Simulation summary

a C vacancy near the interface of SiO2 on the polar faces of 4H-SiC, 3.8 Å into the 4H-SiC from interface 1, the Si face, (0001), of 4H-SiC against SiO2 by HSE (remark: one site in one model; this method missed its lab check) → (+2/+1) charge transition level above the VBM of 4H-SiC 1.39 eV, (+1/0) charge transition level above the VBM of 4H-SiC 1.59 eV, (0/-1) charge transition level above the VBM of 4H-SiC 2.58 eV, (-1/-2) charge transition level above the VBM of 4H-SiC 2.63 eV